[transition-state theory on HSE06-D3(BJ)//r2SCAN+rVV10] β-Si3N4(0001) surface with 6.0 NH2/nm² and 6.0 NH/nm², reaction N-H* + InEt3 → N-InEt2* + C2H6 (first ligand exchange), 1.50 nm² cell (remark: r2SCAN+rVV10 missed its lab check on barriers): log10(k/s⁻¹) from the adsorbed state at 100 °C = -3.7, log10(k/s⁻¹) from the adsorbed state at 200 °C = -0.2, log10(k/s⁻¹) from the adsorbed state at 300 °C = 2.1, log10(k/s⁻¹) from the adsorbed state at 400 °C = 3.7
[transition-state theory on HSE06-D3(BJ)//r2SCAN+rVV10 with a ωB97M-V cluster correction] α-cristobalite SiO2(101) with 4.9 single silanols per nm², reaction O-SiH(NMe2)2* + OH → O-SiH(NMe2)(OH)* + NMe2 (ligand's substitution by a radical; following O-H* + SiH(NMe2)3 → O-SiH(NMe2)2* + HNMe2; the grafted Si is bonded to one O of the surface), 1.63 nm² cell (remark: not checked against measurements; a higher saddle may lie on the way; an electron probably moves, or a bond changes, on adsorption; the products lie above the transition state; the surface has already gained unpaired spins): log10(k/s⁻¹) from the adsorbed state at 100 °C = 10.2, log10(k/s⁻¹) from the adsorbed state at 200 °C = 10.9, log10(k/s⁻¹) from the adsorbed state at 300 °C = 11.3, log10(k/s⁻¹) from the adsorbed state at 400 °C = 11.6